Computed values

When Pd9Mn2Mg (space group No. 123) is calculated with r²SCAN + SOC, the orbital moment of Mn for c-axis magnetisation is 0.013 μ_B and the orbital moment μL of Mn for spins parallel to the a axis is 0.013 μ_B. When LuNbO4 (space group C2/m) (at 600 K) is calculated with r2SCAN meta-GGA, the median speed of heat-carrying phonons along the highest-κ direction is 2.5 km s⁻¹ and the median lifetime of heat-carrying phonons along the direction of highest thermal conductivity is 0.70 ps. We ran r2SCAN meta-GGA on iridium-193 Mössbauer spectra of Sn3IrCo2Sc3 (space group No. 189) and found that its quadrupole splitting ΔEQ of Ir is 4.38 mm/s, its Vzz at the Ir nucleus is 28.4 ×10²¹ V/m² and its Ir quadrupolar asymmetry parameter ηQ is 0.05. We ran r²SCAN + SOC on CoFe4Ti5 (space group No. 123) and found that its magnetic anisotropy constant K is 0.040 MJ/m³ and its MCA energy is 0.0065 meV per magnetic atom. When FeCrY2 (space group No. 160) is calculated with r²SCAN + SOC, the orbital moment of Cr for c-axis magnetisation is -0.017 μ_B, the orbital moment μL of Cr for spins parallel to the a axis is -0.018 μ_B and the orbital moment μL of Fe for spins parallel to the a axis is 0.049 μ_B. When CrRb2F8 (space group No. 12) is calculated with r2SCAN meta-GGA, the mh* (5° from c) is 40 m_0. We ran r2SCAN meta-GGA on Ga3Au2La (space group No. 191) and found that its magnitude of CQ(Au) is 178 MHz and its max. NQR freq. (Au) is 88.8 MHz. We ran r²SCAN with HSE06 band edges on Al_i in defect chalcopyrite Al2ZnSe4 and found that its FWHM at room temperature of the luminescence from electron capture by a centre of charge +2 is 0.53 eV. We ran r2SCAN meta-GGA on LuFe2 (space group P63/mmc) and found that its shear modulus G is 29.3 GPa and its universal elastic anisotropy index is 0.08. When LiMn2O2(SO4)2 (space group P1) is calculated with r²SCAN+U shifted to the HSE06 gap, the refractive index at a wavelength of 589 nm is 1.53. When BiAlS (space group C2/m) is calculated with r²SCAN+rVV10, the visible light transmittance of a 10 nm film is 70 %. We ran r²SCAN with HSE06 band edges on Bi_i in Ta7BiO19 (space group No. 188) (at the chemical potential limit most favorable to the defect) (remark: further charges may be stable) and found that its defect formation energy with EF halfway between the VBM and CBM is -0.47 eV.